Simulation summary

- CdTe [F-43m], in uniaxial strain normal to (111), lateral lattice held: r2SCAN meta-GGA energy relative to the unstrained structure at 15% tensile strain 129.8 meV atom⁻¹, energy relative to the unstrained structure at 18% tensile strain 166.2 meV atom⁻¹
- Al/Ru-terminated RuAl(110) with adsorbed CH2NH: rev-vdW-DF2 length of the N–H bond in the adsorbed state 1.02 angstrom
- amorphous In-Zn-O with In:Zn = 1:5, O atom (bonded to 2 In and 3 Zn; to 2 In and 2 Zn without the defect; 3.20 Å from the defect) at an O vacancy (charge +2; the missing O was bonded to 2 In and 2 Zn; nearest metals Zn at 2.3 Å, Zn at 2.4 Å, In at 2.4 Å, In at 2.7 Å and Zn at 2.9 Å): LAK on r2SCAN geometries (remark: such values missed their lab check; a learned potential made the glass) ¹⁷O C_Q -2.22 MHz
- ferroelectric orthorhombic HfO2, O_i, total spin moment of 1 μB in the -1 charge state and 0 μB in the -2 charge state: r2SCAN meta-GGA (remark: one charge is never the lowest (negative U); from an extrapolated curve; such values missed their lab check) Franck–Condon shift d_FC in charge state -1, from the geometry of charge state -2 1.18 eV, Huang–Rhys factor in charge state -1, starting from the geometry of charge state -2 38
- m-ZrO2(-111), clean surface, ligand transfer O* + SiF4 → O-SiF3* + F*, which hands F to a top Zr atom (originally bonded to 6 O), surface unit cell of 1.33 nm²: HSE06-D3(BJ)//r2SCAN+rVV10 (remark: not checked against measurements; a higher saddle may lie on the way; the saddle covers only a later part of the step; the saddle covers only part of the step) reverse barrier 0.26 eV
- gaseous WF5Cl, name: chloropentafluorotungsten: G0W0@ωB97X-D3(BJ)//ωB97X-D3(BJ) (remark: not checked against measurements) ionisation energy of occupied level 1, counted from the highest, degenerate levels grouped 13.1 eV, ionisation energy of occupied level 2, counted from the highest, degenerate levels grouped 14.3 eV, ionisation energy of occupied level 3, counted from the highest, degenerate levels grouped 15.5 eV, ionisation energy of occupied level 4, counted from the highest, degenerate levels grouped 16.1 eV, ionisation energy of occupied level 5, counted from the highest, degenerate levels grouped 16.6 eV, ionisation energy of occupied level 6, counted from the highest, degenerate levels grouped 16.7 eV
- a-SiOₓ (x = 1.5, Si44O66 model), reaction Si-O + NH3 → Si-NH2 + H-O of one molecule with one Si-O bond, for cleavage of one representative 1.62 Å bond between the attacked Si, bound to 3 O and 1 Si, and the leaving O, bridging 2 Si at 150°: r2SCAN on r2SCAN+rVV10 geometries (remark: barely checked against measurements; the glass is a bond-switching model; probably about 0.2 eV too low, to judge by coupled cluster on molecules) TS energy (relative to the isolated molecule and bare glass) 2.13 eV, activation barrier ΔE‡ referenced to the molecule's most stable precursor state at the bond 2.43 eV
- wurtzite AlN [#186], O_N-Mg_Al pair, charge +1, spin 1/2, about Cs symmetry, nucleus: Mg with 3 N at 1.98 to 2.21 Å and 1 O at 2.02 Å, part of the defect, 2.21 Å from the atom with the most spin: PBEsol on HSE06 geometries (remark: the isotropic part lacks core polarization) isotropic part of the ²⁵Mg hyperfine tensor 4.21 MHz, anisotropic ²⁵Mg hyperfine coupling constant b (A∥ = a + 2b) -1.23 MHz
- adsorbate-free Cu(110), surface Cu atom (bonded to 7 Cu, and to C of the adsorbate; 0.1 Å above the adsorbate-free surface's top heavy atom; Cu-Cu 2.46 to 2.54 Å, Cu-adsorbate C 2.08 Å) beside the adsorbed product of the step CoCp(CO)2 → Co(C5H5)(CO)* + CO*, adsorbate coverage of 0.93 per nm²: RPBE ΔSCF on r2SCAN+rVV10 geometries (remark: its lab check passed, but had no case like this; the product may have lower forms) Cu 2p3/2 core-level binding energy (CLBE, Fermi-level reference, aligned to one measured peak) 932.79 eV, XPS chemical shift of Cu 2p3/2 from the substrate component -0.02 eV
- 2H-WSe2, H_i-Cl_Se pair, 2H structure with measured lattice constants, Cs-symmetric defect in charge state -1: r2SCAN meta-GGA ⟨d(H–W)⟩ over 2 W neighbors of the defect H 1.815 angstrom, total spin moment m_spin 1 Bohr magnetons
- diamond-cubic Ge, V_Ge-B_Ge pair, total spin moment of 1 μB in the -2 charge state and 0 μB in the -3 charge state: r2SCAN meta-GGA (remark: the pair isn't bound at some charges; less sure for a partly filled level; depends on the cell's size; one charge would lose its carrier to a band; this method missed its lab check) (2−/3−) CTL above the VBM 0.49 eV, (2−/3−) CTL below the CBM -0.05 eV
- Si-Si bond-breaking attack of OH⁻(aq) on the Si(SiH3)F2-SiH3 cluster model of silicon, explicit solvation by 4 further H2O, 1 mol dm⁻³ etchant, by an associative mechanism: ωB97M-V/SMD//B3LYP-D4 (remark: this method missed its lab check; the change with temperature is unreliable) ΔG‡ at 80 °C (maximum rise in G from the reactants or any prior minimum) 41.8 kJ mol⁻¹, log10 of the Eyring rate constant per bond (s⁻¹) at 80 °C and 1 M etchant 6.7
- (2×1) Si(001) with H termination everywhere else, band of the symmetric C-H stretch of CH3 bonded to Si (one mode per cell) at the reacting site after the step SiH3CH3(g) → SiH3* + CH3* (at the two atoms of one dimer (bare Si and bare Ge)), 2.4 nm² supercell: rev-vdW-DF2 (remark: not checked against measurements; the product may have lower forms) out-of-plane IR intensity per cell 2.0 km/mol
- am-InGaZnO4, O atom (bonded to 1 In, 1 Ga and 1 Zn; 2.86 Å from the defect) at an O vacancy with one H 2.4 Å away (charge -1; as H on metal; the missing O was bonded to 3 In and 1 Ga; the metals nearest to the vacant site are Ga at 1.4 Å, In at 1.9 Å, In at 2.1 Å, In at 2.5 Å and Ga at 3.4 Å): r2SCAN meta-GGA (remark: not checked against measurements; a learned potential made the glass; it may ionize in a larger cell; metals trap two of the electrons, and in HSE06 such forms are almost never as stable as charge +1; without the cell's charged background, about 0.2 eV higher per unit of positive charge; with the core hole its sign may differ) initial-state contribution to the O 1s binding energy shift from the average over O atoms in the defect-free film -0.42 eV, initial-state oxygen 1s core-electron binding energy minus that of the same atom without the defect -0.09 eV
- isolated N adatom on Ir(100): DFT (PBEsol) (remark: not checked against measurements) adatom adsorption energy, E_ads = E(slab+atom) − E(slab) − E(atom) -5.858 eV
- amorphous In-Ga-O with In:Ga = 2:1, O atom (bonded to 4 In; 3.42 Å from the defect) at an O vacancy (charge +2; the missing O was bonded to 3 In; nearest metals In at 2.2 Å, In at 2.3 Å, In at 2.5 Å, In at 3.4 Å and In at 3.4 Å): r2SCAN meta-GGA (remark: not checked against measurements; a learned potential made the glass; without the cell's charged background, about 0.2 eV higher per unit of positive charge; with the core hole its sign may differ) initial-state contribution to the O 1s binding energy shift from the average over O atoms in the defect-free film 0.89 eV, initial-state oxygen 1s core-electron binding energy minus that of the same atom without the defect 0.28 eV